Calculated properties

1. manganese diphosphide (P6/mmm): DFT-PBEsol (remark: not the ground state) net magnetic moment 0.00 μB per atom
2. Fe2AgGa3 (P4/mmm), on the lattice of Fe2AgAl3: HSE03 net magnetic moment 0.75 μB per atom
3. orthorhombic dichromium boride, +3.6% biaxial strain in the (001) plane: SevenNet-l3i5 (machine-learned potential) energy relative to the unstrained cell 37.71 meV/atom, mean in-plane stress, positive in tension 16.81 GPa
4. SrPdNiZn5 (Imm2): PET-OMat-S (machine-learned potential) volume 18.4 Å³ per atom
5. Rb3Ag3As2 (R-3m): PET-OMat-S (machine-learned potential) lowest optical phonon at the zone centre (negative if imaginary) 40.53 cm⁻¹
6. SrCo3V4O12 (Im-3), on the lattice of CaCo3V4O12: DFT-r2SCAN mean distance to the nearest neighbour 1.974 Å, mean distance from the Sr site to its 12 nearest neighbours 2.614 Å
7. HfTiN (P4/nmm): r2SCAN+rVV10 formation energy -1.40 eV per atom
8. UCo2Ge2 (I4/mmm): OFR2 (remark: doubtful: the run may have ended in a false, metastable or unconverged electronic or spin state) net magnetic moment 0.06 μB per atom
9. Cd2HgZn2Te5 (R3m), R3m order with 30% unlike pairs: DFT-HSE06 (remark: doubtful: it includes the strain energy of another functional's geometry) energy relative to the R3m order with 20% unlike pairs -0.359 meV/atom
10. LaYO3 (R-3), -1.5% biaxial strain in the (11-20) plane: DFT-HSE06 volume 15.7 Å³ per atom
11. Sn2Zr2O (P4/mmm): DFT-PBEsol formation energy -0.93 eV per atom
12. CdSn3Se4 (R-3m): DFT-r2SCAN volume 26.2 Å³ per atom